Calculated properties

DFT-HSE06 predicts that Se on the C site in B₄C (Cm) (Wyckoff 2a site, 6-fold coordinated by B, mean neighbour distance 1.74 Å) has a distance from the Se atom to its nearest neighbour, B (charge +2) of 1.89 Å, a displacement of the Se atom from the lattice site (charge +2) of 0.16 Å, a distance from the Se atom to its nearest neighbour, B (charge 0) of 1.87 Å, a displacement of the Se atom from the lattice site (charge 0) of 0.58 Å, a distance from the Se atom to its nearest neighbour, B (charge -2) of 1.91 Å and a displacement of the Se atom from the lattice site (charge -2) of 0.77 Å.